Calculated properties

Within DFT (PBEsol), MgZr3As (Pm-3m) is found to have a lowest optical phonon at the zone centre (negative if imaginary) of -69.47 cm⁻¹.

Within DFT (PBEsol), rhombohedral Sn$_{2}$LaTaO$_{6}$ (#148) (remark: without LO-TO splitting) is found to have a highest zone-center phonon of 753 cm-1.

Within DFT (PBEsol), Ba2BiTaO6 (R-3) (-0.8% uniaxial strain along [11-20]) (remark: doubtful: the cells may differ in a second way, such as a distortion that only some of them made, so their differences needn't come from the stated change) is found to have a hole mass (harmonic mean over directions) of 0.419 m_e, an energy relative to the unstrained cell of -0.861 meV/atom and a uniaxial stress, positive in tension of 0.434 GPa.

monoclinic W$_{4}$BC (#13) (biaxially strained by -0.75% in the (100) plane) was studied in OFR2, where its density of states within about 0.4 eV of the Fermi level equals 0.441 states/eV per atom.

CdMg7S6Se2 (P3m1) was studied in DFT (PBEsol), where its electron effective mass equals 0.26 m_e.

Within hybrid DFT (HSE06), orthorhombic Nb$_{2}$O$_{5}$ (niobium pentoxide) (#62) is found to have a calculated band gap of 4.45 eV. Experiment gives Nb2O5 (phase not stated) a band gap of 3.49 eV (approximate).

orthorhombic Y$_{3}$ZrAs$_{4}$ (#65) was studied in hybrid DFT (HSE06), where its volume equals 23.1 Å³/atom.

Within DFT (LDA), tetragonal Ni$_{2}$CuIn (#123) is found to have a formation energy of -0.11 eV/atom.

RbHg2GaTe4 (I222) was studied in DFT (r2SCAN), where its transverse speed of sound in a polycrystal equals 1.179 km/s and its elastic Debye temperature equals 116.2 K.

rhombohedral Ca$_{2}$AuO$_{2}$Cl (#166) was studied in MACE-MPA-0+D3(BJ) (machine-learned potential), where its shear modulus (Hill average) equals 21.31 GPa, its Young's modulus (Hill average) equals 57.80 GPa, its elastic constant C11 equals 102.0 GPa, its elastic constant C12 equals 58.61 GPa, its elastic constant C13 equals 42.71 GPa and its elastic constant C33 equals 112.6 GPa.

orthorhombic CaMg$_{2}$CdTe$_{3}$Se (#63) was studied in PET-OMat-S (machine-learned potential), where its volume equals 27.5 Å³/atom.

Ti2CoRuGe2 (Pmc21) was studied in DFT (PBEsol) (remark: without LO-TO splitting), where its highest zone-center phonon equals 326 cm-1.

Within r2SCAN+SOC, YNiO2 (P4/mmm) (on the lattice of LaNiO2) is found to have a calculated band gap of 0.00 eV.

Within WC, tetragonal CrO (chromium(II) oxide) (#131) (biaxially strained by -1.6% in the (001) plane) is found to have a largest spin moment on one atom of 2.921 μB.

Y4AlS3 (I4/mmm) was studied in hybrid DFT (HSE06), where its calculated band gap equals 0.00 eV.

tetragonal CaOsCoC$_{2}$ (#119) was studied in DFT (PBEsol), where its density of states within about 0.2 eV of the Fermi level equals 0.436 states/eV per atom, its shear modulus (Hill average) equals 51.48 GPa, its Young's modulus (Hill average) equals 136.6 GPa, its elastic constant C11 equals 290.0 GPa, its elastic constant C12 equals 150.4 GPa and its elastic constant C13 equals 54.00 GPa.